Computed values

formula; system; functional; remark; result
InGaZnO4 (amorphous, quench rate = 3 K/ps); "Zn atom (bonded to 4 O; 3.88 Å from the defect) at an O vacancy holding one H (charge -1; as H on metal; the missing O was bonded to 1 Ga and 3 Zn; nearest metals Zn at 2.0 Å, Ga at 2.0 Å, In at 2.1 Å, Zn at 2.8 Å and Ga at 2.9 Å)"; HSE06 on r2SCAN geometries; "such values missed their lab check; a learned potential made the glass; metals trap two of the electrons, and in HSE06 such forms are almost never as stable as charge +1"; ⁶⁷Zn C_Q -18.9 MHz
a-InZnO (In:Zn = 1:3); "Zn atom (bonded to 5 O; 3.68 Å from the defect) at interstitial H (charge -1; as a hydroxyl; nearest metals In at 2.4 Å, Zn at 2.5 Å, Zn at 2.6 Å, Zn at 2.8 Å and Zn at 2.9 Å)"; DFT (r2SCAN); "such values missed their lab check; a learned potential made the glass; it may ionize in a larger cell; metals trap two of the electrons, and in HSE06 such forms are almost never as stable as charge +1; includes a lasting rearrangement of the glass"; "⁶⁷Zn C_Q -13.7 MHz; asymmetry η_Q of the quadrupole coupling tensor 0.38"
amorphous indium gallium zinc oxide with an atomic ratio of In:Ga:Zn = 1:1:2; "Zn atom (bonded to 4 O; 3.91 Å from the defect) at interstitial H (charge -1; as a hydroxyl; nearest metals Zn at 2.4 Å, Zn at 2.4 Å, Zn at 2.5 Å, Ga at 2.8 Å and In at 3.0 Å)"; HSE06 on r2SCAN geometries; "such values missed their lab check; a learned potential made the glass; it may ionize in a larger cell; metals trap two of the electrons, and in HSE06 such forms are almost never as stable as charge +1"; ⁶⁷Zn C_Q 20.2 MHz
amorphous indium gallium zinc oxide with an atomic ratio of In:Ga:Zn = 5:1:6; "Zn atom (bonded to 4 O; 3.18 Å from the defect) at interstitial H (charge -1; as H on metal; nearest metals Zn at 1.7 Å, Zn at 1.8 Å, Zn at 2.7 Å, Zn at 3.1 Å and Zn at 3.2 Å)"; DFT (r2SCAN); "such values missed their lab check; a learned potential made the glass; usually not the lowest form at this charge"; "⁶⁷Zn C_Q -21.2 MHz; asymmetry η_Q of the quadrupole coupling tensor 0.70"
amorphous indium gallium zinc oxide with an atomic ratio of In:Ga:Zn = 1:1:4; Zn atom (bonded to 5 O at 2.02 to 2.33 Å), quenched structure 1, no defects; r2SCAN with semicore states; "such values missed their lab check; a learned potential made the glass"; ⁶⁷Zn C_Q 8.3 MHz